Simulation summary

crystal & space group & case & functional & remark & result \\
\hline
trigonal ditungsten carbide (W$_{2}$C) & #162 & interstitial Co (Co$_{i}$) diffusion & RPBE on r²SCAN geometries & not checked against measurements & migration barrier in all three dimensions 1.96 eV; solution energy at the highest saddle point, relative to bulk Co 4.57 eV \\
a free-standing (001) film of 6 cation layers cut from tetragonal (P42/nmc) Hf0.5Zr0.5O2 & - & indexed on a 3.6 × 3.6 × 5.2 Å cell, Hf and Zr in alternate planes, with 2 × (O replaced by 2 F) on each face per 26 Å² cell & one-shot HSE06 on r²SCAN+rVV10 orbitals and geometries & not checked against measurements; the film left that phase as it relaxed, and what it became depends on the search & surface excess energy per unit area, averaged over the top and bottom surfaces and referenced to the crystal and free HF and H$_{2}$O at 0 K -1.228 J/m²; ΔE vs. bulk m-phase (P21/c) and free HF and H$_{2}$O at 0 K -201.8 meV per cation; reaction energy relative to the bare film per O replaced by 2 F, consuming HF and releasing H$_{2}$O (negative if favorable) -2.020 eV \\